Computed values

Q: What does r2SCAN meta-GGA give for a neutral vacancy on the indium sublattice (VIn) (site 1 of 3) in Ga5In3N8 (space group Pm, #6) (32 atoms per supercell, pure elements as reference)?
A: The energy of formation is 5.8 eV.